Experiment gives Ag2NiInF7 (Imma) a saturation moment per atom of 0.00255 μB (spontaneous moment, extrapolated to 0 K, magnetisation).
Q: What does r2SCAN+U give for Ag2NiInF7 (Imma)?
A: The total magnetic moment per atom is 0.00 μ_B/atom.

Q: What does r2SCAN give for Nb2CoIrSn2 (Pm)?
A: The mean atoms-in-molecules (AIM) basin volume for Nb is 15.4 Å^3, the mean atoms-in-molecules (AIM) basin volume for Co is 16.0 Å^3, the mean atoms-in-molecules (AIM) basin volume for Ir is 24.0 Å^3 and the mean atoms-in-molecules (AIM) basin volume for Sn is 20.7 Å^3.